First-principles data

| Crystal | System | Functional | Remark | avg. O-Cu ICOHP (fcc hollow, added O bonded to 3 Cu) [eV] | Average ICOBI(O–Cu) (added O at fcc site, bound to 3 Cu) |
|---|---|---|---|---|---|
| bare Cu(111) following oxygen adsorption, 4.6 × 10¹⁴ cm⁻² O added | periodic surface cell, 0.66 nm² in area | r2SCAN+rVV10 | from a provisional projection | -2.58 | 0.31 |